r2SCAN predicts that Fe$_3$Ir$_2$ (space group #12) has a ΔH$_f$ of -0.1 eV/atom.

r2SCAN gives LaCu$_5$In (space group #58) a B$_0$ of 104 GPa.

G0W0@r2SCAN (with r2SCAN's spin-orbit coupling added) predicts that Bi$_4$V$_2$O$_{11}$ (space group #14) has a calculated smallest direct gap from G0W0 with spin-orbit coupling of 3.92 eV and a calculated energy difference between the lowest direct and fundamental quasiparticle gaps (G₀W₀ including spin–orbit coupling) of 0.02 eV.

r2SCAN predicts that U$_2$RhGa$_3$ (space group #194) has a magnetization M of 0.0 μB per atom.